r²SCAN+D3(BJ)-ATM gives neutral H in an interstitial position (H<sub>i</sub>) in RbLiSnF<sub>6</sub> (P312, #149) (27-atom simulation cell) a total magnetic moment per cell of 1 Bohr magnetons and a maximum spin magnetic moment on a single atom of 0.158 Bohr magnetons.

WC gives a Mn dopant on a Ti site (MnTi) in TiZnIn<sub>2</sub> (P4/mmm, #123) (with 12.5% manganese) (remark: doubtful) a total magnetic moment per cell of 3.95 Bohr magnetons.

PBEsol gives a neutral vanadium vacancy defect (Va<sub>V</sub>) in VAl<sub>4</sub>O<sub>7</sub> (Cmcm, #63) (48-atom simulation cell) a total magnetic moment per cell of 7 Bohr magnetons and a maximum spin magnetic moment on a single atom of 1.917 Bohr magnetons.

PBEsol predicts that a Ra dopant on a Cs site (RaCs) (site 2 of 2) in CsFeF<sub>4</sub> (P4/nmm, #129) (1/4 substitution) (remark: not the ground state) has a total magnetic moment per cell of 19 Bohr magnetons and a maximum spin magnetic moment on a single atom of 4.065 Bohr magnetons.

SCAN+rVV10 gives a Ce dopant on a Ta site (CeTa) in Ta<sub>2</sub>O<sub>5</sub> (Pmmn, #59) (with 25% cerium) a total magnetic moment per cell of 0.944 Bohr magnetons and a maximum spin magnetic moment on a single atom of 0.254 Bohr magnetons.

r²SCAN+rVV10 predicts that a Fe dopant on an In site (FeIn) in chalcopyrite CuInTe<sub>2</sub> (1/8 substitution) has a total magnetic moment per cell of 5 Bohr magnetons and a maximum spin magnetic moment on a single atom of 3.595 Bohr magnetons.

HISS gives a neutral Ba vacancy defect (VBa) in Ba<sub>2</sub>HfFeO<sub>6</sub> (Fm-3m, #225) (30-atom simulation cell) a total magnetic moment per cell of 10 Bohr magnetons and a maximum spin magnetic moment on a single atom of 3.656 Bohr magnetons.

LDA gives Al substituting for Mn in TlCuMnSe2 (I-4m2) (1 in 5) (remark: not the ground state) a total magnetic moment per cell of 19 Bohr magnetons and a maximum spin magnetic moment on a single atom of 4.067 Bohr magnetons.

r²SCAN+D3(BJ) gives a Cl dopant on an O site (ClO) (5-fold site) in 6H hexagonal perovskite Ba<sub>3</sub>SrTa<sub>2</sub>O<sub>9</sub> (1/18 substitution) a total magnetic moment per cell of 1 Bohr magnetons and a maximum spin magnetic moment on a single atom of 0.180 Bohr magnetons.

BLYP predicts that C substituting for N in Ba2NH (R3m) (1 in 7) has a total magnetic moment per cell of 1 Bohr magnetons and a maximum spin magnetic moment on a single atom of 0.584 Bohr magnetons.

r2SCAN gives a neutral P vacancy defect (VP) (site 2 of 6) in In<sub>3</sub>GaAl<sub>2</sub>P<sub>6</sub> (Pm, #6) (24-atom simulation cell) (remark: doubtful) a total magnetic moment per cell of 0.334 Bohr magnetons and a maximum spin magnetic moment on a single atom of 0.050 Bohr magnetons.

PBEsol+SOC predicts that a Mn dopant on a Pt site (MnPt) in PtN<sub>2</sub> (Pa-3, #205) (1/16 substitution) has a total magnetic moment per cell of 2.995 Bohr magnetons, a maximum spin magnetic moment on a single atom of 2.985 Bohr magnetons and a maximum on-site orbital magnetic moment (absolute value) of 0.007 Bohr magnetons.

PBEsol+SOC gives a Pt dopant on a Ge site (PtGe) in GeBi<sub>2</sub>Te<sub>4</sub> (R-3m, #166) (1/4 substitution) a total magnetic moment per cell of 0.022 Bohr magnetons and a maximum spin magnetic moment on a single atom of 0.000 Bohr magnetons.

PBEsol gives a Ru dopant on a Fe site (RuFe) in BaFe<sub>2</sub>B<sub>2</sub>O<sub>7</sub> (R32, #155) (1/6 substitution) (remark: not the ground state) a total magnetic moment per cell of 24 Bohr magnetons and a maximum spin magnetic moment on a single atom of 3.692 Bohr magnetons.

BLYP+D3(BJ) predicts that a Li dopant on a Sn site (LiSn) in Ruddlesden-Popper Ba<sub>2</sub>SnO<sub>4</sub> (I4/mmm, #139) (1/5 substitution) has a total magnetic moment per cell of 3 Bohr magnetons and a maximum spin magnetic moment on a single atom of 0.549 Bohr magnetons.

r²SCAN+D4 gives a neutral Cd vacancy defect (VCd) (site 4 of 5) in Cd<sub>5</sub>ZnS<sub>4</sub>Se<sub>2</sub> (Cm, #8) (24-atom simulation cell) (remark: doubtful: the moment doesn't fit the electron count, so bands are partly filled on this k-mesh) a total magnetic moment per cell of 1.344 Bohr magnetons and a maximum spin magnetic moment on a single atom of 0.254 Bohr magnetons.